Simulation summary

Formula	Symmetry	Functional	Result
PdMgI4	P-1	DFT-LDA	shear modulus 9 GPa; Young's modulus 22 GPa
Zn2TiGeN4	Pc	r2SCAN meta-GGA	volume 11.7 Å³ per atom
Cd5Se4S	P3m1	HSE06 hybrid DFT	computed band gap 1.57 eV
MgTe8	P1	r²SCAN+rVV10	density 5.79 g/cm³; cohesive energy 2.57 eV/atom